Calculated properties

* CaTa2Re2Ru45Os6 (P-6m2): r²SCAN bulk modulus 320 GPa
* La2 Ni2 Sb1 Sn3 (Pmma, No. 51): r²SCAN atomic volume 23.6 Å³/atom
* O4 Y2 (C2/m, No. 12): r2SCAN+rVV10 E_form -3.26 eV/atom
* Ge1 Ni2 P1 Sr2 (Cmc2_1, No. 36): r²SCAN computed band gap 0.00 eV
* Al4 Nb10 Zn1 (P2/m, No. 10): r²SCAN rigidity modulus 80 GPa, modulus of elasticity in tension 207 GPa
* zinc blende MnN (F-43m, No. 216), (110) slab: r²SCAN E_surf 1.40 J m⁻²
* Ba1 Pb1 S2 (R-3m, No. 166): HSE computed band gap 2.55 eV
* Bi1 Hf2 (P6_3/mmc, No. 194), (10-12) slab: GGA-PBEsol electron work function 3.95 eV